Calculated properties

With HSE, we obtain for Mn substituting for Cu in Ca2YCu2 [P4/mbm] (1 in 12) a density of states within about 0.4 eV of the Fermi energy of 0.587 states/eV per atom, an electron spin polarization in an energy window around EF of -3.11 % and a maximum site-projected spin moment of 4.520 Bohr magnetons.